First-principles data

HSE06 gives tetragonal intermetallic AgIn<sub>2</sub>Sn<sub>2</sub> (I4mm, #107) a density of states within about 0.2 eV of the Fermi level of 0.383 states/eV per atom.